Computed values

a-GaZnO (Ga:Zn = 2:1), Ga atom (bonded to 4 O; 2.08 Å from the defect) at an O vacancy (charge +2; the missing O was bonded to 3 Ga; nearest metals Ga at 2.1 Å, Ga at 2.1 Å, Ga at 2.6 Å, Ga at 2.8 Å and Zn at 2.9 Å)
functional: r²SCAN
remark: not checked against measurements; a learned potential made the glass; without the cell's charged background, about 0.2 eV higher per unit of positive charge; with the core hole its sign may differ
initial-state Ga 1s core-level binding energy shift relative to the Ga average in the defect-free film: 0.39 eV
initial-state Ga 1s core-level binding energy shift relative to the same atom in the defect-free structure: 0.24 eV

amorphous Ga-Zn oxide (Ga:Zn = 5:1), Ga atom (bonded to 5 O; 3.54 Å from the defect) at an O vacancy holding one H (charge +1; as H on metal; the missing O was bonded to 2 Ga and 1 Zn; nearest metals Ga at 1.6 Å, Zn at 2.3 Å, Ga at 2.8 Å, Ga at 2.8 Å and Ga at 3.2 Å)
functional: r²SCAN
remark: not checked against measurements; a learned potential made the glass; without the cell's charged background, about 0.2 eV higher per unit of positive charge; with the core hole its sign may differ
initial-state Ga 1s core-level binding energy shift relative to the Ga average in the defect-free film: -0.04 eV
initial-state Ga 1s core-level binding energy shift relative to the same atom in the defect-free structure: 0.07 eV

amorphous In-Ga oxide (In:Ga = 1:2), Ga atom (bonded to 5 O; 3.66 Å from the defect) at an O vacancy holding one H (charge -1; as H on metal; the missing O was bonded to 3 In and 1 Ga; nearest metals Ga at 1.8 Å, In at 2.2 Å, In at 2.4 Å, In at 2.7 Å and Ga at 2.8 Å)
functional: r²SCAN
remark: not checked against measurements; a learned potential made the glass; metals trap two of the electrons, and in HSE06 such forms are almost never as stable as charge +1; includes a lasting rearrangement of the glass; without the cell's charged background, about 0.2 eV higher per unit of positive charge; with the core hole its sign may differ
initial-state Ga 1s core-level binding energy shift relative to the Ga average in the defect-free film: -0.08 eV
initial-state Ga 1s core-level binding energy shift relative to the same atom in the defect-free structure: 0.12 eV

a-InGaO (In:Ga = 1:5), Ga atom (bonded to 5 O; 3.21 Å from the defect) at an O vacancy (charge +2; the missing O was bonded to 3 Ga; nearest metals Ga at 1.8 Å, Ga at 2.0 Å, Ga at 2.3 Å, Ga at 2.5 Å and Ga at 3.2 Å)
functional: r²SCAN
remark: not checked against measurements; a learned potential made the glass; includes a lasting rearrangement of the glass; without the cell's charged background, about 0.2 eV higher per unit of positive charge; with the core hole its sign may differ
initial-state Ga 1s core-level binding energy shift relative to the Ga average in the defect-free film: 0.52 eV
initial-state Ga 1s core-level binding energy shift relative to the same atom in the defect-free structure: 0.21 eV

amorphous phase of In-Ga-Zn-O with 4:1:1 cation stoichiometry, Ga atom (bonded to 4 O; 3.86 Å from the defect) at an O vacancy (charge +2; the missing O was bonded to 2 In, 1 Ga and 1 Zn; nearest metals Zn at 2.2 Å, Ga at 2.3 Å, In at 2.5 Å, In at 2.5 Å and Ga at 3.2 Å)
functional: r²SCAN
remark: not checked against measurements; a learned potential made the glass; includes a lasting rearrangement of the glass; without the cell's charged background, about 0.2 eV higher per unit of positive charge; with the core hole its sign may differ
initial-state Ga 1s core-level binding energy shift relative to the Ga average in the defect-free film: -0.04 eV
initial-state Ga 1s core-level binding energy shift relative to the same atom in the defect-free structure: 0.09 eV

amorphous Ga2O3 (a-Ga2O3), Ga atom (with a share of the trapped electrons; neighbours O at 1.87, 1.91 and 1.91 Å; nearest metal Ga at 2.49 Å; 1.65 Å from the defect) at an O vacancy holding one H (charge -1; as H on metal; the missing O was bonded to 3 Ga; nearest metals Ga at 1.4 Å, Ga at 1.7 Å, Ga at 2.1 Å, Ga at 3.1 Å and Ga at 3.5 Å)
functional: r²SCAN
remark: not checked against measurements; a learned potential made the glass; metals trap two of the electrons; without the cell's charged background, about 0.2 eV higher per unit of positive charge; with the core hole its sign may differ
initial-state Ga 1s core-level binding energy shift relative to the Ga average in the defect-free film: -0.27 eV
initial-state Ga 1s core-level binding energy shift relative to the same atom in the defect-free structure: -0.13 eV

a-GaZnO (Ga:Zn = 1:1), Ga atom (bonded to 4 O; 3.78 Å from the defect) at an O vacancy holding one H (charge +1; as H on metal; the missing O was bonded to 2 Ga and 1 Zn; nearest metals Ga at 1.8 Å, Zn at 2.1 Å, Ga at 2.8 Å, Zn at 2.9 Å and Ga at 3.2 Å)
functional: r²SCAN
remark: not checked against measurements; a learned potential made the glass; without the cell's charged background, about 0.2 eV higher per unit of positive charge; with the core hole its sign may differ
initial-state Ga 1s core-level binding energy shift relative to the Ga average in the defect-free film: 0.07 eV
initial-state Ga 1s core-level binding energy shift relative to the same atom in the defect-free structure: 0.03 eV

a-InGaO (In:Ga = 1:1), Ga atom (neighbours O at 1.84, 1.85, 1.90 and 2.11 Å; H at 1.76 Å; nearest metal Ga at 2.88 Å; 1.76 Å from the defect) at interstitial H (charge -1; as H on metal; nearest metals Ga at 1.8 Å, In at 1.9 Å, In at 3.0 Å, In at 3.6 Å and In at 3.7 Å)
functional: r²SCAN
remark: not checked against measurements; a learned potential made the glass; usually not the lowest form at this charge; includes a lasting rearrangement of the glass; without the cell's charged background, about 0.2 eV higher per unit of positive charge; with the core hole its sign may differ
initial-state Ga 1s core-level binding energy shift relative to the Ga average in the defect-free film: 0.28 eV
initial-state Ga 1s core-level binding energy shift relative to the same atom in the defect-free structure: 0.26 eV

amorphous phase of In-Ga-Zn-O with 3:2:1 cation stoichiometry, Ga atom (bonded to 4 O; 3.14 Å from the defect) at an O vacancy holding two H (charge 0; as two H on metals; the missing O was bonded to 2 In and 1 Ga; nearest metals Ga at 2.0 Å, In at 2.0 Å, In at 2.2 Å, Ga at 3.2 Å and Ga at 3.4 Å)
functional: r²SCAN
remark: not checked against measurements; a learned potential made the glass; with the core hole its sign may differ
initial-state Ga 1s core-level binding energy shift relative to the Ga average in the defect-free film: 0.07 eV
initial-state Ga 1s core-level binding energy shift relative to the same atom in the defect-free structure: 0.05 eV

amorphous phase of In-Ga-Zn-O with 1:1:4 cation stoichiometry, Ga atom (neighbours O at 1.83, 1.85 and 1.87 Å; H at 1.61 Å; nearest metal Zn at 2.97 Å; 1.61 Å from the defect) at an O vacancy holding one H (charge -1; as H on metal; the missing O was bonded to 1 In, 1 Ga and 2 Zn; nearest metals Ga at 1.9 Å, Zn at 2.1 Å, In at 2.4 Å, Zn at 2.6 Å and In at 3.3 Å)
functional: r²SCAN
remark: not checked against measurements; a learned potential made the glass; it may ionize in a larger cell; metals trap two of the electrons, and in HSE06 such forms are almost never as stable as charge +1; without the cell's charged background, about 0.2 eV higher per unit of positive charge; with the core hole its sign may differ
initial-state Ga 1s core-level binding energy shift relative to the Ga average in the defect-free film: 0.48 eV
initial-state Ga 1s core-level binding energy shift relative to the same atom in the defect-free structure: 0.38 eV

amorphous phase of In-Ga-Zn-O with 1:4:1 cation stoichiometry, Ga atom (neighbours O at 1.85, 1.86, 1.89 and 1.93 Å; nearest metal Ga at 2.87 Å; 2.38 Å from the defect) at interstitial H (charge +1; as a hydroxyl; nearest metals Ga at 2.4 Å, Ga at 2.6 Å, In at 2.6 Å, Zn at 2.8 Å and In at 3.3 Å)
functional: r²SCAN
remark: not checked against measurements; a learned potential made the glass; includes a lasting rearrangement of the glass; without the cell's charged background, about 0.2 eV higher per unit of positive charge; with the core hole its sign may differ
initial-state Ga 1s core-level binding energy shift relative to the Ga average in the defect-free film: 0.38 eV
initial-state Ga 1s core-level binding energy shift relative to the same atom in the defect-free structure: 0.47 eV

amorphous In-Ga-Zn oxide (In:Ga:Zn = 2:1:3), Ga atom (bonded to 5 O; 3.60 Å from the defect) at an O vacancy (charge 0; the missing O was bonded to 2 In and 1 Zn; nearest metals In at 2.0 Å, Zn at 2.3 Å, In at 2.6 Å, Zn at 2.6 Å and In at 3.0 Å)
functional: r²SCAN
remark: not checked against measurements; a learned potential made the glass; it may ionize in a larger cell; with the core hole its sign may differ
initial-state Ga 1s core-level binding energy shift relative to the Ga average in the defect-free film: 0.08 eV
initial-state Ga 1s core-level binding energy shift relative to the same atom in the defect-free structure: 0.01 eV